HISS gives the (010) facet of ordered W0.75Mo0.25N [Pmn2_1] (11.4 Å thick film) (remark: doubtful: it includes the strain energy of another functional's geometry) a specific surface energy of 1.83 J/m^2.
r2SCAN gives a neutral Zn-site vacancy in Ti2ZnO [P2_1/m] (32-atom host supercell, chemical potentials taken from the elemental phases) an E_form of 2.24 eV.